Computed values

Task: estimate the transition-state theory on r2SCAN+rVV10 result for HfCl4 adsorbed on a full inhibitor layer of acetic acid (bound by AcOH + OH* → C2H3O2* + H2O; 0.7 per nm²) on methylated amorphous SiO2 as a model for SiOCH, with 2.8 Si–CH3 nm⁻² and 1.4 OH nm⁻² (10 Pa gas pressure, 1.45 nm² cell) (remark: not checked against measurements; one patch of a glass that a learned potential made; the slab may have a lower form; with estimated vibrations).
Answer: log10 of the equilibrium site occupancy (fraction of sites) by the intact molecule at 250 °C, neglecting reactions -3.5